According to phonons at Γ and the response to a field (r²SCAN+rVV10), 1T-SnSe₂ (P3̄m1) (temperature: 300, carriers: holes, doping: 20) has an AMSET input static dielectric constant ε0 of 16.6 and an effective polar optical phonon energy of 27 meV. At the phonons at Γ and the response to a field (r²SCAN+rVV10) level, AgCuSiTe3 (Cc) (temperature: 600, bands: hse06, carriers: holes, doping: 19) shows an AMSET input static dielectric constant ε0 of 14.7 and an effective polar optical phonon energy of 23 meV.